## silicon (100)-(2×1) with a single fluorine on each dimer atom, etch step (*Si)2(*SiF)Si• + PF5(g) → (*Si)2(*SiF)SiF + PF4(g) (the dangling bond taking F from PF5), 1.18 nm² cell
HSE06-D3(BJ)//r2SCAN+rVV10 results
remark: this method missed its lab check on barriers; its electronic state is in doubt; semilocal DFT tends to lower or remove radicals' barriers; the path was followed in a higher electronic state
activation barrier (from the adsorbed state): 0.78 eV
transition-state energy (relative to the separated reactants): 0.48 eV
reverse barrier (from the adsorbed products): 0.02 eV

## NiCuSb2 in P-3m1, trigonal
RPBE results
remark: not checked against measurements
electron-phonon coupling constant λ: 0.334
transport electron-phonon coupling constant λ_tr (along a): 0.337
transport electron-phonon coupling constant λ_tr (along c): 0.346
logarithmic average phonon energy ω_log: 11.5 meV